Task: estimate the rev-vdW-DF2 result for atomic H on Cp-precovered Rh(211) (2.2 Cp/nm²) (1.78 nm² cell).
Answer: d_min(H–Rh), adsorbate H to surface Rh 1.75 Å